Within r²SCAN, a (112̄0)-oriented surface of Pd-Cu-Sn compound PdCuSn₂ (space group #164) (4.1 Å slab) is found to have a calculated bandgap of 0.0 eV.
Within HSE06, the Ta-W compound Ta₃W₅ (space group #123) is found to have a calculated bandgap of 0.0 eV.